Calculated properties

amorphous InGaZnO4 of low density (5.24 g/cm³), O atom (bonded to 3 In; 3.78 Å from the defect) at interstitial H (charge -1; as H on metal; nearest metals Ga at 1.6 Å, In at 2.7 Å, Ga at 2.7 Å, Ga at 2.9 Å and Zn at 2.9 Å) by HSE06 on r2SCAN geometries (remark: such values missed their lab check; a learned potential made the glass; usually not the lowest form at this charge) => ¹⁷O quadrupolar coupling constant C_Q 5.70 MHz